According to DD-PBE0 on HSE06 geometries, the V_{C}–As_{C} center in C (Fd-3m, cubic) (charge +1, spin 1, about D3d symmetry, nucleus: C with 4 C at 1.53 to 1.55 Å, 2.44 Å from the atom with the most spin, mean of 12 alike) has an isotropic ¹³C hyperfine coupling a of 3.23 MHz, an axial ¹³C hyperfine coupling b (A∥ = a + 2b) of 1.39 MHz and a net spin on the atom (in its Voronoi cell) of 0.018 electrons.
According to r²SCAN+rVV10, tetragonal (P42/nmc) HfO2 with Mg on 3.12% of the cation sites and compensating vacancies on 1.56% of the O sites (clamped to the polar phase's (001) plane at -3% biaxial strain, in its own lowest orientation, one quasi-random Hf31MgO63 cell) (remark: this method missed its lab check; the tetragonal cell is distorted, and is tetragonal only on average) has a mean static permittivity (at fixed strain) of 27.9, a static permittivity normal to the film (at fixed strain, with its fourfold axis along the film's normal) of 18.3, a lowest principal static permittivity (at fixed strain) of 18.2, a middle principal static permittivity (at fixed strain) of 26.9 and a highest principal static permittivity (at fixed strain) of 38.6.
At the HSE level, As migration by the interstitial mechanism in diamond-cubic Ge (Fd-3m) (path: the lowest for long-range travel, charge 0) (remark: a rival form or path lies close; the same calculation in r2SCAN missed its lab check) shows a migration volume (positive if pressure raises the barrier) of 1.2 Å³, a slope of the migration barrier with tensile biaxial strain in the (001) plane (minimum over orientations) of -78 meV/%, a slope of the migration barrier with tensile biaxial strain in the (001) plane (maximum over orientations) of 135 meV/%, a slope of the migration barrier with tensile strain under uniaxial stress along [110] (minimum over orientations) of -45 meV/% and a slope of the migration barrier with tensile strain under uniaxial stress along [110] (maximum over orientations) of 84 meV/%.
According to r²SCAN, La–Sc co-doped polar o-phase Hf0.5Zr0.5O2 (Pca2_1) with La on 3.12% and Sc on 3.12% of cation sites, compensated by vacancies on 1.56% of O sites (stress-free, one quasi-random Hf15Zr15LaScO63 cell, uniform polarization reversal through the tetragonal structure) (remark: the same calculation in r2SCAN+rVV10 missed its lab check; the tetragonal structure is distorted; real films switch at far lower fields) has an intrinsic coercive field from the path's steepest slope (forward) of 15.5 MV/cm and an intrinsic coercive field from the path's steepest slope (backward) of 10.6 MV/cm.
According to r²SCAN+rVV10, HCl adsorbed on amorphous HfO2 with 6.7 OH per nm² (coverage 0.84 per nm², intact) (remark: not checked against measurements; one small patch, and a learned potential made the glass; at best metastable, as a reacted form is lower in r2SCAN+rVV10) has an adsorption energy (negative if bound) of -0.58 eV.
According to r²SCAN ΔSCF on r²SCAN+rVV10 geometries, a C atom (bonded to 3 H and Al) of gaseous dichloro(methyl)aluminium (AlMeCl2) (isolated molecule) (remark: its lab check passed, but lacked some of these elements) has a core-level C 1s binding energy (from the vacuum level, calibrated to one measured line) of 290.37 eV, a core-level C 1s binding-energy shift (relative to C bonded to 4 H in gaseous CH4) of -0.47 eV, an initial-state part of the C 1s shift (relative to C bonded to 4 H in gaseous CH4) of 0.42 eV and a final-state (screening) part of the C 1s shift (relative to C bonded to 4 H in gaseous CH4) of -0.89 eV.
At the transition-state theory on HSE06-D3(BJ)//r²SCAN+rVV10 level, the reaction CH3Cl(g) → CH3* + Cl* (dissociative adsorption; CH3 goes to the Si atom and Cl to the C atom) at an atom of a step's edge and the lower terrace's nearest (bare Si and bare C) on bilayer-stepped 4H-SiC(000-1), otherwise H-saturated (2.62 nm² cell) (remark: r2SCAN+rVV10 missed its lab check on barriers; a lower path may exist) shows a log10 of the rate of crossing the barrier in s⁻¹ (from the gas at 1 Torr, per free site, 1100 °C) of 2.0, a log10 of the rate of crossing the barrier in s⁻¹ (from the gas at 1 Torr, per free site, 1350 °C) of 2.1, a log10 of the rate of crossing the barrier in s⁻¹ (from the gas at 1 Torr, per free site, 1600 °C) of 2.2, a log10 of the rate constant of crossing the barrier in s⁻¹ (from the adsorbed state, 1100 °C) of 9.8, a log10 of the rate constant of crossing the barrier in s⁻¹ (from the adsorbed state, 1350 °C) of 10.2 and a log10 of the rate constant of crossing the barrier in s⁻¹ (from the adsorbed state, 1600 °C) of 10.6.
According to PBE0-D3(BJ)/SMD//B3LYP-D4 with no outer waters, the aqueous conversion of [CoCl3(H2O)3] (octahedral, singlet) to [CoCl3(H2O)2] (trigonal bipyramidal, quintet) (balanced by liquid water) (remark: not checked against measurements) has a standard Gibbs energy change at 25 °C of -32.0 kJ/mol.